Computed values

silicon carbide (space group #216), Mg on Si's site at the C core of the 30° Shockley partial, Burgers vector 1/6⟨112⟩, line along ⟨110⟩, glide plane (111), core structure: glide set, with its core atoms paired along the line, one defect per 12.3 Å of line; DFT (r2SCAN) (remark: this method missed its lab check in Si); binding energy to the dislocation (positive if they attract, charge -1) 1.40 eV; binding energy to the dislocation (positive if they attract, charge 0) 1.55 eV; binding energy to the dislocation (positive if they attract, charge -2) 0.91 eV
gallium(III) arsenide (space group #216), O on As's site at the perfect screw dislocation, Burgers vector 1/2⟨110⟩, line along ⟨110⟩, core structure: glide set, reconstructed with a double period, one defect per 16.0 Å of line; HSE06 on r2SCAN geometries (remark: the same calculation in r2SCAN missed its lab check in Si); binding energy to the dislocation (positive if they attract, Fermi level at mid-gap, charge -1 at the core and +1 in the bulk) 1.88 eV; binding energy to the dislocation (positive if they attract, charge +1) 1.54 eV; binding energy to the dislocation (positive if they attract, charge -1) 2.46 eV
indium(III) phosphide (space group #216), interstitial Li at the P core of the 30° Shockley partial, Burgers vector 1/6⟨112⟩, line along ⟨110⟩, glide plane (111), core structure: glide set, with its core atoms paired along the line, one defect per 16.7 Å of line; HSE06 on r2SCAN geometries (remark: the same calculation in r2SCAN missed its lab check in Si; includes the potential of a charged line, which depends on the cell); binding energy to the dislocation (positive if they attract, Fermi level 0.55 eV above the valence band) -0.05 eV; binding energy to the dislocation (positive if they attract, Fermi level 1.29 eV above the valence band) 0.87 eV
silicon (space group #227), Cr on Si's site at the perfect screw dislocation, Burgers vector 1/2⟨110⟩, line along ⟨110⟩, core structure: glide set, reconstructed with a double period, one defect per 15.4 Å of line; HSE06 on r2SCAN geometries (remark: the same calculation in r2SCAN missed its lab check); binding energy to the dislocation (positive if they attract, Fermi level 0.22 eV above the valence band) 0.95 eV; binding energy to the dislocation (positive if they attract, Fermi level 0.95 eV above the valence band) 1.50 eV